formula & system & theory & remark & free energy difference at 25 °C between the two points that fix the ωB97M-V barrier (upper minus lower) [kJ/mol] \\
\hline
Si(OH)F2–OSiH3 + H2O (aqueous Si–O cleavage, SiO2 cluster model) & model with 2 extra explicit waters, reacting associatively in pure water & B3LYP-D4/C-PCM & this method missed its lab check & 57.7 \\